First-principles data

crystal; system; functional; remark; log10 of the forward rate constant from the adsorbed state (s⁻¹) at 250 °C
methylated amorphous SiO2 (a model of SiOCH), with 2.8 Si-CH3 and 1.4 OH per nm²; reaction O-H* + SiH3Cl → O-SiH2Cl* + H2, 1.45 nm² cell, gas at 10 Pa; transition-state theory on rev-vdW-DF2//r2SCAN+rVV10; "this method missed its lab check on sticking probabilities; one patch of a glass that a learned potential made; the slab may have a lower form; with estimated vibrations"; -2.1
a-HfO2 with an OH site density of 6.7 sites/nm²; reaction OH* + SiMe3(NHSiMe3) → hmds* + H2O (SiMe3(NHSiMe3) = hexamethyldisilazane), 1.19 nm² supercell, gas pressure 10 Pa; transition-state theory on rev-vdW-DF2//r2SCAN+rVV10; "this method missed its lab check on sticking probabilities; one patch of a glass that a learned potential made; with estimated vibrations"; 2.0
a-Al2O3 with an OH site density of 7.2 sites/nm²; reaction O-H* + Ru(tmm)(CO)3 → O-Ru(CO)3(tmm·H)* (Ru(tmm)(CO)3 = tricarbonyl(trimethylenemethane)ruthenium), 1.11 nm² supercell, gas pressure 10 Pa; transition-state theory on optB88-vdW//r2SCAN+rVV10; "r2SCAN+rVV10 missed its lab check on sticking probabilities; a lower path may exist; one patch of a glass that a learned potential made; the slab has a lower form; with estimated vibrations"; 3.4
amorphous Si3N4 with 4.3×10¹⁴ cm⁻² NH2 and 4.3×10¹⁴ cm⁻² NH; "reaction CoCp(CO)2 → CoC7H5O2* (in which the surface's Si-N bond parts; CoCp(CO)2 = dicarbonyl(cyclopentadienyl)cobalt), 1.16 nm² supercell, gas pressure 10 Pa"; transition-state theory on rev-vdW-DF2//r2SCAN+rVV10; "this method missed its lab check on sticking probabilities; its edge-sharing tetrahedra may be unusually reactive; one patch of a glass that a learned potential made; the slab has a lower form; with estimated vibrations"; -2.8
pristine W(110); "reaction Mo(CO)6 → Mo(CO)5* + CO* at a full inhibitor layer of butylphosphonic acid (bound by BuPO3H2 → PC4H10O3* + ½ H2; 5.4 per nm²), 1.48 nm² supercell, gas pressure 10 Pa"; transition-state theory on rev-vdW-DF2//r2SCAN+rVV10; "not checked against measurements; a structure isn't fully relaxed; an inhibitor lifts off the surface, over an unknown barrier; from a constrained structure, not a true saddle; includes a rearrangement of the surface; the inhibitors move aside, over an unknown barrier; with estimated vibrations"; -40.8